Simulation summary

* PdNi3Au3In5 [P3m1]: SG4 density of electronic states g(E) within roughly 0.4 eV on either side of the Fermi level 0.493 states/eV per atom
* C₂H₇N₃S₂ [P1̄], at 3 GPa: PBEsol+D3 (remark: doubtful: the cell may not be fully relaxed) effective mass of electrons 1.54 m0
* Ge₃Pb₄Sn [Cmm2], +2% equibiaxial strain in (100): PBEsol density of electronic states g(E) within roughly 0.2 eV on either side of the Fermi level 0.323 states/eV per atom, average in-plane normal stress (+ tensile, − compressive) 0.746 GPa
* Fe-Ni compound FeNi₆ [R3̄m]: MACE-MPA-0 (machine-learned potential) G_H 89.04 GPa, VRH-averaged elastic modulus E 232.7 GPa, elastic stiffness constant C11 344.6 GPa, elastic stiffness constant C12 138.3 GPa, elastic stiffness constant C13 112.7 GPa, elastic stiffness constant C33 386.3 GPa
* Ta-Ru-Ni-Rh compound Ta₂Ru₄NiRh [P4/mmm]: TM computed bandgap energy 0.00 eV
* potassium lithium zinc oxide KLiZnO₂ [C2/m], +1.2% uniaxial deformation along [001]: PBEsol volume 12.7 Å³/atom
* Pb2TiBiSe6 [R-3], -2% biaxial strain in the (0001) plane: PBEsol volume 27.2 Å³/atom
* strontium manganese oxide SrMn₃O₄ [Cmmm]: r2SCAN-L (remark: doubtful: it includes the strain energy of another functional's geometry) enthalpy of formation -1.92 eV/atom
* calcium nickel manganese oxide Ca₃NiMnO₆ [R3̄c], -3.6% equibiaxial strain in (112̄0): HSE06 (remark: not the ground state) magnetization M 0.45 μB per atom
* CaAgTeF [P4/nmm]: AM05 effective mass of electrons 0.21 m0
* BaTa2S6 [C2/m], +2% biaxial strain in the (100) plane, other dimensions held: HSE06 computed minimum vertical band gap 2.205 eV, energy relative to the unstrained structure 6.174 meV atom⁻¹, average in-plane normal stress (+ tensile, − compressive) 1.857 GPa
* scandium indium aluminum nitride Sc₃InAl₂N₆ [Amm2]: HSE06 computed minimum vertical band gap 1.880 eV
* Mo3Co2NiSi3 [P3m1]: r²SCAN volume 14.1 Å³/atom
* Ti-Pd-Ni-Al compound Ti₂PdNi₃Al₂ [P3m1], -1% uniaxial deformation along [11̄00]: PET-OMAD-S (machine-learned potential) volume 13.5 Å³/atom
* Zr6PdSe2 [P-62m]: N12 volume 19.5 Å³/atom
* strontium copper manganese germanide SrCuMnGe₂ [F222], F222 ordering: HSE06 (remark: not the ground state; doubtful: it includes the strain energy of another functional's geometry) energy relative to the I4̄m2 ordering 50.21 meV atom⁻¹
* cobalt silicide Co₄Si [I4/m], ferromagnetic order: HSE06 magnetization M 1.35 μB per atom
* MgSnZn2O4 [Imm2]: HSE06+D3(BJ) computed bandgap energy 2.72 eV
* NbAg2 [P6/mmm], +3.38% shear strain between [0001] and [1-100]: LDA density of electronic states g(E) within roughly 0.2 eV on either side of the Fermi level 0.308 states/eV per atom, mean Fermi velocity ⟨v_F⟩ 5.144 10⁵ m/s, energy relative to the unstrained structure 2.547 meV atom⁻¹, stress in shear 1.487 GPa
* Mn-Fe-Pt-Pd compound MnFe₂PtPd₂ [C2/m]: PET-OMat-S (machine-learned potential) G_H 67.39 GPa, VRH-averaged elastic modulus E 177.4 GPa, VRH Poisson's ratio 0.316, longitudinal acoustic velocity (polycrystalline average) 4.741 km s⁻¹, shear sound speed (polycrystalline) 2.458 km s⁻¹, elastic-constant Debye temperature T_D 337.8 K
* Mg-Zr-Cd compound MgZrCd [P4/nmm]: PBEsol density of electronic states g(E) within roughly 0.2 eV on either side of the Fermi level 0.588 states/eV per atom
* nickel indium oxide NiIn₂O₄ [Fd3̄m], ferromagnetic order: BLYP magnetization M 0.29 μB per atom
* cadmium mercury sulfide CdHgS₂ [Pna2₁]: PET-OMat-S (machine-learned potential) volume 26.6 Å³/atom
* Cu3AsS2Se2 [Fmm2], +2.4% biaxial strain in the (100) plane: LDA computed bandgap energy 0.00 eV
* Au-Al compound Au₃Al [Immm]: PBEsol enthalpy of formation -0.27 eV/atom
* Ta-Ir-Co compound TaIrCo₄ [F4̄3m], +1.5% equibiaxial strain in (001): HSE06 magnetization M 1.32 μB per atom
* Co-Cu-Ni compound Co₃CuNi₄ [Cm], +3% biaxial (001) strain at constant perpendicular cell length: HSE06 computed bandgap energy 0.00 eV
* BCl₅GeH₃NSi [P2₁/m], at 1 GPa: LDA harmonic mean of the directional hole effective masses 1.900 m0
* Li-Sn compound Li₃Sn [Fm3̄m]: PET-OMat-S (machine-learned potential) volume 17.8 Å³/atom
* Pt-Pd-Zn-Ga compound PtPdZnGa [P4mm]: PET-OMAD-S (machine-learned potential) volume 14.1 Å³/atom
* Ni [Fm-3m], +1.5% biaxial strain in the (110) plane, other dimensions held: PBEsol M_orb for the most magnetic atomic species 0.048 Bohr magnetons, energy relative to the unstrained structure 7.101 meV atom⁻¹, average in-plane normal stress (+ tensile, − compressive) 7.323 GPa
* FMg₆NSiSn [F4̄3m]: PBEsol softest optical mode frequency at q = 0 (negative if unstable) -54.92 cm^-1